Crystal; Symmetry; Functional; Remark; Result
C12H16Cs2N12O16Zn; C2/m; r2SCAN+rVV10; elastically unstable; theoretical density 2.48 g cm⁻³
SrCo₄As₁₂; Im-3; DFT (r2SCAN); -; "cobalt 3d occupation number per atom 7.9; centre of gravity of the occupied Co 3d states with respect to the Fermi energy -2.57 eV; arsenic 4s occupation number per atom 1.7; centre of gravity of the occupied As 4s states with respect to the Fermi energy -11.76 eV; arsenic 4p occupation number per atom 3.4; centre of gravity of the occupied As 4p states with respect to the Fermi energy -4.38 eV"